First-principles data

When initially bare NbN(100), after replacing 5.2 N per nm² by 3 Cl each (A = 0.78 nm² per surface cell) is calculated with rev-vdW-DF2//r2SCAN+rVV10 (remark: a rebuilt layer, which a real surface needn't reach; the slab may be too thin), the work function is 5.55 eV and the change in work function from the unmodified surface is 1.99 eV.
When Ni at the Σ19 (331)[1-10] symmetric tilt grain boundary in fcc Cu (substituting for Cu 1.8 Å from the boundary plane, one solute atom per 1.11 nm²) is calculated with r²SCAN (remark: this method missed its lab check), the segregation energy from a substitutional site in bulk Cu (negative if bound) is 0.06 eV.
When the aqueous cleavage of the Si-N bond of Si(CH3)(NH2)2-NHSiH3 (a cluster model of SiCN) by F⁻ with NH4⁺ (3 further explicit waters, etchant at 1 mol/L, its parts already together, associative path) is calculated with r2SCAN-D4/SMD//B3LYP-D4 (remark: this method missed its lab check; in ωB97M-V/SMD it lies below a neighboring minimum, so is no barrier from that side), the Gibbs energy of the second transition state relative to the separated reactants (2 H transfers, 25 °C) is 35.9 kJ/mol.
When B on C's site next to Be on Si's site in 4H-SiC in P63mc (in its lowest form at each charge) is calculated with HSE06 (remark: the pair may not be bound; a charge isn't stable at this strain; not checked against measurements), the transition level above the valence band top at -2% biaxial strain in the (001) plane (-2/-3) is 3.071 eV.
We ran r²SCAN on trigonal La2O3 in P-3m1 (A-type structure, uniaxial tension along [2-1-10], all other stress components relaxed) (remark: not checked against measurements; approximate; only a few wavevectors were tested) and found that its true stress at the first instability (by a soft phonon) is 4.96 GPa and its engineering tensile strain at the first instability is 6.0 %.
We ran LAK on r2SCAN geometries on an O atom (bonded to 4 Zn; 3.77 Å from the defect) at an O vacancy holding one H (charge -1; as H on metal; the missing O was bonded to 2 In and 2 Zn; nearest metals Zn at 1.9 Å, In at 2.1 Å, Zn at 2.7 Å, In at 3.0 Å and Ga at 3.2 Å) in In-Ga-Zn oxide (amorphous, 1:1:2 metal atomic ratio) (remark: such values missed their lab check; a learned potential made the glass; metals trap two of the electrons, and in HSE06 such forms are almost never as stable as charge +1) and found that its quadrupole coupling C_Q of ¹⁷O is -1.88 MHz.
We ran r2SCAN-D4/SMD//B3LYP-D4 on water attack on the SiN_x model cluster Si(NH2)3-NH2 in the aqueous phase with rupture of the Si–N bond (+4 explicit H2O, pure H2O, associative) (remark: this method missed its lab check) and found that its Gibbs energy of the reactant complex relative to the separated reactants (25 °C) is 2.9 kJ/mol, its Gibbs energy of the first transition state relative to the separated reactants (Si-O forms, 25 °C) is 62.2 kJ/mol, its Gibbs energy of the first intermediate relative to the separated reactants (adduct, 25 °C) is -18.2 kJ/mol, its Gibbs energy of the second intermediate relative to the separated reactants (adduct, 25 °C) is -14.9 kJ/mol, its Gibbs energy of the second transition state relative to the separated reactants (Si-N breaks, 25 °C) is -13.7 kJ/mol and its Gibbs energy of the product complex relative to the separated reactants (25 °C) is -87.7 kJ/mol.
When substitutional Cl on the O site in amorphous In-Ga-O (In:Ga = 1:5) (O site, first coordination shell in the undefected structure: 3 Ga at 1.87, 1.91, 1.92 Å) is calculated with HSE06 (relaxed in HSE06) (remark: a learned potential made the glass; not checked against measurements; one site in one model; includes a lasting rearrangement of the glass), the reaction energy of filling the O vacancy (negative if favourable) (from ½Cl2, charge 0 when empty and +1 when filled, Fermi level at the conduction band minimum) is -1.66 eV and the reaction energy of filling the O vacancy (negative if favourable) (from ½Cl2, charge +2 when empty and +1 when filled, Fermi level at the conduction band minimum) is -1.40 eV.
When V_O in a-In-Hf-O (In:Hf = 5:1) (per-site values, averaged) is calculated with HSE06 (remark: a learned potential made the glass; not checked against measurements), the lowest single-hop barrier (charge +2, the vacancy moves) is 0.52 eV.
When diffusion of interstitial chlorine in orthorhombic Mo2C in Pbcn (highest-lying saddle-point configuration for chlorine migration in the [001] direction, with 6 Mo and 4 C beside the migrating atom) is calculated with r²SCAN, the vibrational energy ħω of Cl in the fixed host (lower of two modes across the path) is 38 meV and the vibrational energy ħω of Cl in the fixed host (higher of two modes across the path) is 56 meV.
When the cleavage of the Si–N bond in the silicon nitride model cluster Si(NHSiH3)F2-NHSiH3 by aqueous OH⁻ in the presence of N(CH3)4⁺ (3 extra explicit H2O, [preassociated etchant] = 1 M, associative mechanism) is calculated with ωB97M-V/SMD//B3LYP-D4 (remark: this method missed its lab check; the change with temperature is unreliable; ωB97M-V's Si-N barriers are far below those from measured etch rates), the Gibbs energy barrier at 80 °C (largest rise from the reactants or any minimum reached first) is 52.5 kJ/mol and the log10 of the Eyring rate per bond in s⁻¹ (80 °C, 1 mol/L of preassociated etchant) is 5.1.
We ran rev-vdW-DF2//r2SCAN+rVV10 on the etch step (*O)2SiF2 + HF(g) + H2O(g) → (*O)SiF3 + *OH + H2O(g) (HF breaking the Si-O back bond, with H2O as the proton's relay; once the site has reacted with 1 HF) on amorphous SiO2 surface with 1.4 free OH/nm² (at the silicon atom that originally has 1.58 and 1.58 Å Si-F bonds and 1.59 and 1.60 Å Si-O bonds, losing the 1.60 Å bond, 1.45 nm² per cell) (remark: r2SCAN+rVV10 missed its lab check on barriers; a higher saddle may lie on the way; one patch of a glass that a learned potential made; one site of one small amorphous model; the saddle covers only a later part of the step; the saddle may be that of another motion; the surface is metastable, as it has a lower form) and found that its activation barrier (from the adsorbed state) is 0.49 eV and its transition-state energy (relative to the separated reactants) is -0.64 eV.
When a hydroxyl's H at interstitial H (charge -1; with two electrons trapped on metals) in a-InGaZnO4 (low density, 4.75 g/cc) is calculated with HSE06 on r2SCAN geometries (remark: such values missed their lab check, which had only other elements; a learned potential made the glass; some sites may ionize in a larger cell; some sites aren't minima in HSE06; some sites include a lasting rearrangement of the glass; most sites are probably less stable than at charge +1), the size of the quadrupole coupling C_Q of ²H (mean over the 7 sites where its O is bonded to 1 In and 1 Zn) is 0.261 MHz and the size of the quadrupole coupling C_Q of ²H (mean over the 4 sites where its O is bonded to 1 In and 2 Zn) is 0.294 MHz.
When a nitrogen dangling bond with three Ga neighbours plus an added F atom, near the interface of an Al2O3 on GaN(0001) stack (in the GaN, 1.2 Å away from interface 2 with Al2O3, nitrogen face (000-1)) is calculated with HSE06 (remark: one site in one model; the site was built around H, so may be tight; a lower structure may be missing; not checked against measurements), the binding energy (positive if bound) relative to interstitial F 5.1 Å into the GaN (Fermi level at the VBM of GaN) is 2.36 eV.
We ran HSE06 on r2SCAN geometries on a Ga atom (bonded to 4 O at 1.82 to 1.84 Å) in amorphous gallium zinc oxide with an atomic Ga:Zn ratio of 5:1 (defect-free, melt-quenched sample 5) (remark: such values missed their lab check; a learned potential made the glass; the sign means little, as η is near 1) and found that its quadrupole coupling C_Q of ⁷¹Ga is 8.0 MHz.
When a surface Ta atom (bonded to 5 N, and to F of the adsorbate; 0.5 Å below the adsorbate-free surface's top heavy atom; one of 4 alike) beside reacted SF4 (split into S (on Ta) and 4 × F (on Ta)) on clean c-TaN(100) with a distorted structure (adsorbate coverage of 0.65 per nm²) is calculated with RPBE ΔSCF on r2SCAN+rVV10 geometries (remark: its lab check passed, but had no case like this; the thin slab distorts; the surface is metastable, as it has a lower form; the slab is probably too thin, so it may be 0.4 eV off; its calibration, in a metal, may not carry over; other products may be lower), the core-level Ta 4f7/2 binding energy (from the Fermi level, calibrated to one measured line) is 24.24 eV.